Crystal; Symmetry; System; Theory; Result
ZnBe2Se3; No. 44; temperature: 300; r²SCAN; "LTC in the direction of easiest heat flow at 300 K from the phonon Boltzmann equation at the r2SCAN level 28.64 W/(m·K); direction-averaged phonon thermal conductivity of the isotopically pure crystal at 300 K from the Boltzmann transport equation with r2SCAN 26.43 W/(m·K); τ_4ph⁻¹/τ_tot⁻¹ for heat-carrying modes (r2SCAN-BTE, T = 300 K) 6.4 %; phonon mean free path at which the normalized cumulative κL reaches 0.5 (BTE with r2SCAN, T = 300 K) 182.3 nm; lattice contribution to the thermal conductivity along a at 300 K (Boltzmann transport, r2SCAN functional) 20.91 W/(m·K); κph(300 K) parallel to b from the Peierls–Boltzmann equation at the r²SCAN level 28.64 W/(m·K)"
MnAlB4; No. 191; -; GGA-PBEsol; "ρel-ph (T = 300 K, lowest-resistivity direction) 23.23 μΩ cm; magnitude of the mean spin polarization P of the phonon-limited conductivity 0.00 %; max. current spin polarization P_max over all directions (e–ph scattering only) 0.00 %"
W3Mn; No. 225; -; r2SCAN+rVV10; bulk modulus B0 259 GPa
KAcO2; No. 14; temperature: 300; Boltzmann equation in PET-MAD, on a structure that the potential relaxed and DFT didn't; "isotropic average of the lattice thermal conductivity κl at 300 K from MLP-based BTE calculations 2.37 W/(m·K); MLIP-BTE lattice thermal conductivity κL in the best-conducting direction at 300 K 2.93 W/(m·K); lattice thermal conductivity along the least conductive direction at 300 K (BTE, machine-learned potential) 1.76 W/(m·K); MLIP-based Boltzmann-transport lattice thermal conductivity anisotropy (highest/lowest direction) at 300 K 1.66; κL,avg (300 K, isotopically pure, BTE, MLIP) 2.37 W/(m·K); mean relative phonon linewidth at 300 K (BTE, machine-learning potential) 3.40 %"
HgIn6Te4; P-1; -; r2SCAN+rVV10; ΔHf -0.23 eV per atom
CdGe7P2; No. 119; -; r2SCANh; ΔHf -0.03 eV per atom
HfTi2Mo; No. 216; (110) slab; GGA-PBEsol; surface energy per unit area 1.98 J/m2
CrMn4SiB2; No. 140; -; r²SCAN; cell volume per atom 10.3 Å³ per atom
B2O3 (boron trioxide); No. 61; temperature: 300, bands: hse06, carriers: electrons, doping: 19; strained cells' stresses (r2SCAN); longitudinal elastic modulus (AMSET input) 483 GPa
CuAlGeSiAs4; No. 82; -; r²SCAN; E_coh 3.66 eV per atom
orthorhombic silicon diarsenide; -; temperature: 300, bands: hse06, carriers: holes, doping: 19; r2SCAN's bands fitted to HSE06's (with spin-orbit coupling); E_CBM − E_VBM of the bands used (HSE06+SOC) 1.73 eV
AlSi4C4N; No. 31; -; HSE; smallest HSE06 direct gap between the first and second conduction bands near the band edge (up to 5 eV) 0.00 eV